DFT results

rhombohedral K₂GeTe₃O₁₂ (R-3m) | r²SCAN | electronic permittivity by r2SCAN 3.44
trigonal cuprous phosphate (P-3m1) | r²SCAN | electronic permittivity by r2SCAN 4.52
hexagonal BaTiO3 (P63/mmc) | r²SCAN | electronic permittivity by r2SCAN 5.45 [expt.: BaTiO3 (P4mm): electronic permittivity = 5.76 (approximate, square of visible refractive index 2.4)]
Zn3BeSe4 (P-43m) | r²SCAN | electronic permittivity by r2SCAN 6.17
tetragonal Na3SbS4 (P-421c) | r²SCAN | electronic permittivity by r2SCAN 4.39
Cs2TiW3O12 (R-3m) | r²SCAN | electronic permittivity by r2SCAN 5.36
orthorhombic ruthenium ditelluride | r²SCAN | electronic permittivity by r2SCAN 17.70
Tl2Ag2GeTe4 (Fmm2) | r²SCAN | electronic permittivity by r2SCAN 13.60